First-principles data

| Crystal | Symmetry | experiment | Theory | m_e* [mₑ] |
|---|---|---|---|---|
| K2CaCr2O8·2H2O | P-1 | - | r²SCAN | 7.00 |
| LaCuMgSe3 | P21/m | - | r²SCAN | 0.53 |
| Ag2MnGeS4 | Pna21 | - | r²SCAN | 0.31 |
| B1 TlCl | - | TlCl (CsCl structure, Pm-3m): electron mass = 0.56 m_e (polaron mass, R point) | r2SCAN+rVV10 | 0.35 |
| SrAuSbTe3 | P21/m | - | r2SCAN+rVV10 | 0.28 |
| Cd3BeSe4 | P-43m | - | r2SCAN+rVV10 | 0.15 |
| C14H18Br2HgN2 | P-1 | - | r2SCAN+rVV10 | 2.40 |
| Ag2Mn2GeS6 | C2/m | - | r²SCAN | 0.76 |
| TbCrO4 | I4122 | - | r2SCAN+U | 4.10 |
| CsCuCdCl6 | P312 | - | r2SCAN+rVV10 | 24.00 |
| AgCoTeO6 | Cc | - | r2SCAN+U | 2.50 |
| Ag2CdSiS4 | I-42m | - | r²SCAN | 0.23 |
| Na2ZnPo2 | Ibam | - | r2SCAN+rVV10 | 0.14 |
| Zr3Ni3As4 | I-43d | - | r²SCAN | 0.66 |
| KRuH2Cl8 | P-1 | - | r2SCAN+rVV10 | 28.00 |
| AgFeMo2O8 | C2/c | - | r2SCAN+U | 4.10 |